First-principles data

| Formula | Symmetry | Method | Volume [Å³ per atom] |
|---|---|---|---|
| LuSbO4 | P2/c | PET-OMAD-S (machine-learned potential) | 12.7 |